[DFT (r2SCAN)] HgZn₂S₃, (11-20) film, ~8 Å thick, indexed on the ordered crystal's axes: ionization energy = 6.13 eV
[DFT (r2SCAN)] (010) BaSi surface (Pnma), film thickness 8.1 Å (remark: doubtful: it includes the strain energy of another functional's geometry): specific surface energy = 0.55 J/m2
[hybrid DFT (HSE06)] YSc₂Ag₃S₆ (P31m): elastic Debye temperature θD = 272.1 K
[r²SCAN+SOC] Ta2Ti3C5 (R-3m), Ge substituting for C (next to 6 Ti), 1 in 20 (remark: doubtful: it includes the strain energy of another functional's geometry): ΔE_sub = 3.57 eV
[DFT (r2SCAN)] (100) Ir₈Rh surface (I4/mmm), film thickness 12.2 Å: vacuum work function = 4.91 eV
[DFT-PBEsol] (100) Mg₂CdS₂Se surface (Cmc2₁), film thickness 18.5 Å: specific surface energy = 0.56 J/m2
[hybrid DFT (HSE06)] VW₄O₁₂ (I4/mmm): maximum local spin moment = 2.043 μ_B
[DFT (r2SCAN)] Ca₄Mg₆Zn₃In (P1): D_calc = 2.923 g/cm^3, mean NN distance = 2.933 Å, unit cell dimension a = 5.931 Å, b = 7.711 Å, unit-cell edge length c = 8.814 Å, average distance between Zn and its 10 nearest neighbours = 3.064 Å